HSE06 (partly with r2SCAN force constants) + T-matrix and Boltzmann transport gives gold substituting for silicon in 4H-silicon carbide (polytype 4H, Si h-site, defect charge -1, spin 2S = 2, no carrier-phonon scattering, N_def = 1×10²⁰ cm⁻³) (remark: the same calculation in r2SCAN missed its lab check on dopants that give free carriers; the defect's scattering is probably a little low; leaves out scattering by the defect's spin or reorientation; from a small supercell, whose images affect the defect strongly; the force constants are rough) a mean phonon-defect scattering rate τ⁻¹ at a frequency of 2 THz of 28 ns⁻¹, a mean phonon-defect scattering rate τ⁻¹ at a frequency of 3 THz of 470 ns⁻¹, a mean phonon-defect scattering rate τ⁻¹ at a frequency of 4 THz of 74 ns⁻¹, a mean phonon-defect scattering rate τ⁻¹ at a frequency of 6 THz of 170 ns⁻¹, a mean phonon-defect scattering rate τ⁻¹ at a frequency of 8 THz of 150 ns⁻¹ and a mean phonon-defect scattering rate τ⁻¹ at a frequency of 12 THz of 120 ns⁻¹.